DFT results

alpha-quartz SiO2 (space group P3221), Mg on Si's site next to N on O's site, charge 0, spin 1/2, about C1 symmetry, nucleus: O with 2 Si at 1.60 to 1.62 Å, 2.76 Å from the atom with the most spin
functional: r2SCAN on HSE06 geometries
remark: in a test radical the isotropic part was over 25% off the all-electron value
isotropic hyperfine parameter a for ¹⁷O: -10.8 MHz
anisotropic ¹⁷O hyperfine coupling constant b (A∥ = a + 2b): -2.73 MHz

Sb(NMe2)3 adsorbed on hydroxylated α-Al2O3(0001), with 15.3 bridging OH per nm², 0.73 intact molecules per nm²
functional: RPBE-D3//r2SCAN+rVV10
remark: not checked against measurements
binding energy to the surface (negative if bound): -0.92 eV

gas-phase dissociative ionization e⁻ + CH2tBu → tBu⁺ + CH2 + 2 e⁻, parent molecule: neopentyl radical
functional: r2SCAN-D4//ωB97X-D3(BJ)
remark: not checked against measurements
thermochemical reaction threshold ΔE(0 K): 10.49 eV

amorphous InGaZnO$_{4}$ with a low mass density of 4.75 g cm⁻³, Ga atom (neighbours O at 1.83, 1.89, 1.90, 2.02 and 2.12 Å; nearest metal Zn at 2.90 Å), quenched structure 6, no defects
functional: LAK ΔSCF on r2SCAN geometries
remark: not checked against measurements; a learned potential made the glass
Ga 2p core-level binding energy shift relative to the Ga average in the defect-free film: -0.12 eV

gas-phase DI channel e⁻ + IrOBr$_{3}$ → 2e⁻ + IrOBr$_{2}$⁺ + Br
functional: CCSD(T)//ωB97X-D3(BJ)
remark: not checked against measurements; some of this molecule's thresholds have a large triples correction
thermochemical reaction threshold ΔE(0 K): 10.97 eV

wurtzite-type Al$_{0.67}$Sc$_{0.33}$N doped with calcium on 8.33% of the cation sites and oxygen on 8.33% of the anion sites, no applied stress, one quasirandom Al$_{28}$Sc$_{16}$Ca$_{4}$N$_{44}$O$_{4}$ supercell, single-domain homogeneous reversal by way of the h-BN-type structure
functional: DFT (LDA)
remark: the same calculation in r2SCAN+rVV10 missed its lab check; real films switch at far lower fields
intrinsic E$_{c}$ from the steepest slope of the path (forward): 9.3 MV/cm
ideal coercive field from the steepest point of the switching energy profile, backward: 8.4 MV/cm

substitutional Cl on Al sites at the (101)[010] symmetric tilt grain boundary of θ-phase CuAl$_{2}$, site of lowest segregation energy, one solute atom per 0.92 nm²
functional: DFT (r2SCAN)
remark: a lower structure of the clean boundary exists
distance between the chlorine solute and its closest aluminum neighbor: 2.38 Å
distance between the chlorine solute and its closest copper neighbor: 2.95 Å
q$_{Bader}$ of the Cl solute: -1.00 e
V$_{Voronoi}$ of the Cl solute: 19.5 Å^3

SH⁺ + Nb + 2e⁻ fragmentation channel of gas-phase Nb(SH) under electron ionization
functional: ωB97M-V//ωB97X-D3(BJ)
remark: not checked against measurements
thermochemical reaction threshold ΔE(0 K): 13.90 eV

isolated F⁰–Sn⁰ atom pair, collision: head-on, energy: CM frame, electronic state: lowest found
functional: scalar-relativistic ωB97M-V
remark: not checked against measurements
minimum internuclear distance at a collision energy of 1000 eV: 0.4831 Å
minimum internuclear distance at a collision energy of 3000 eV: 0.315 Å

Σ51 (1 1 10)[1-10] symmetric tilt grain boundary in bcc Nb
functional: RPBE
remark: not checked against measurements
separation work: 3.64 J/m2

gas-phase dissociative ionization e⁻ + (CH2SiH3)2 → CH2SiH3⁺ (rearranged) + CH2SiH3 + 2 e⁻, parent molecule: 1,4-disilabutane
functional: PBE0-D3(BJ)//ωB97X-D3(BJ)
remark: not checked against measurements
thermochemical reaction threshold ΔE(0 K): 10.44 eV

gas-phase dissociative ionization e⁻ + n-C4F9 → 1-C4F8 + F⁺ + 2 e⁻, parent molecule: nonafluorobutyl radical
functional: r2SCAN-D4//ωB97X-D3(BJ)
remark: not checked against measurements
thermochemical reaction threshold ΔE(0 K): 20.17 eV

cadmium telluride (space group F-43m, cubic), intrinsic SF on (111), supercell of reduced length
functional: DFT (r2SCAN)
remark: this method missed its lab check on alloys
fault energy per unit area: 9.0 mJ/m²

Sb-doped ZnO (P63mc, 2.08% of Zn sites substituted, 8.8×10²⁰ cm⁻³), periodic doping, neutral charge state, lattice vectors held at pristine r2SCAN values, 3m symmetry at the dopant, SOC off
functional: LAK on r2SCAN geometries
remark: not checked against measurements; another form is close in energy, and other methods may prefer it; one dopant per cell can't show mixed charge states
free electrons per dopant: 1

a-Si:H with 10 at.% H (H$_{12}$Si$_{108}$ model), reaction Si-Si + NH3 → Si-NH2 + H-Si of one molecule with one Si-Si bond, at one 2.48 Å bond picked for a low transition state, with the attacked Si bonded to 1 H and 3 Si, and the leaving Si to 4 Si at angles of 101°, 118° and 126° to the bond, in the product
functional: r2SCAN+rVV10
remark: a learned potential made the glass
Bader charge on Si at the site of attack: 1.66 e
leaving Si Bader charge: 0.55 e
Bader charge of the nitrogen from the molecule: -1.64 e
Bader charge on the transferred H atom: -0.64 e

surface reaction CH$_{3}$N* → CH$_{2}$N* + H* on the Si-terminated IrSi(011) surface (axes b < a < c)
functional: r2SCAN+rVV10//rev-vdW-DF2
remark: not checked against measurements
ΔE$_{r}$ (each adsorbed species calculated separately): -0.12 eV